DFT results

MnIrPt2 [P4/mmm, No. 123] by r2SCAN meta-GGA (remark: not the ground state) => elastic constant C13 187.8 GPa, elastic constant C33 377.1 GPa, elastic constant C44 150.1 GPa, largest on-site spin moment 3.930 Bohr magnetons, element-resolved orbital moment for the most magnetic element 0.055 Bohr magnetons, νH 0.286
Ta2WFe [P4/mmm, No. 123] by DFT-LDA => elastic constant C13 178.9 GPa, elastic constant C33 439.8 GPa, elastic constant C44 69.53 GPa, highest zone-center phonon frequency of the computed cell 238.4 1/cm, largest on-site spin moment 0.639 Bohr magnetons, MAE (positive for easy axis) 0.110 meV atom⁻¹
Zr2Fe3W [R-3m, No. 166] by GGA-PBEsol => elastic constant C13 150.2 GPa, elastic constant C33 310.4 GPa, elastic constant C44 62.91 GPa, highest zone-center phonon frequency of the computed cell 316.6 1/cm, largest on-site spin moment 0.691 Bohr magnetons, νH 0.333
VTe2 [P-3m1] by rVV10 => elastic constant C13 24.99 GPa, elastic constant C33 40.83 GPa, elastic constant C44 16.70 GPa, largest on-site spin moment 1.356 Bohr magnetons, νH 0.380
MnCoFe2Al8 [P4/mmm, No. 123], SL with (m, n) = (1, 1) by GGA-PBEsol => elastic constant C13 110.7 GPa, elastic constant C33 219.0 GPa, elastic constant C44 166.1 GPa, largest on-site spin moment 0.948 Bohr magnetons, νH 0.236, longitudinal wave speed cL in a polycrystal 7.663 km/s
Ta4MoWFe2 [P4/mmm, No. 123], SL with (m, n) = (1, 1) by DFT-LDA => elastic constant C13 172.0 GPa, elastic constant C33 443.1 GPa, elastic constant C44 66.12 GPa, largest on-site spin moment 0.593 Bohr magnetons, element-resolved orbital moment for the most magnetic element 0.042 Bohr magnetons, νH 0.354
MnIr2Co [P4/mmm, No. 123] by r2SCAN+rVV10 (remark: doubtful) => elastic constant C13 195.7 GPa, elastic constant C33 350.0 GPa, elastic constant C44 177.4 GPa, largest on-site spin moment 3.463 Bohr magnetons, element-resolved orbital moment for the most magnetic element 0.045 Bohr magnetons, νH 0.261
MnCo2Sn [P4/mmm, No. 123] by GGA-PBEsol => elastic constant C13 164.6 GPa, elastic constant C33 247.5 GPa, elastic constant C44 133.1 GPa, largest on-site spin moment 3.168 Bohr magnetons, νH 0.302, longitudinal wave speed cL in a polycrystal 5.718 km/s [measured: MnCo2Sn (L2_1, Fm-3m): ordered moment 3.6 μB (for Mn)]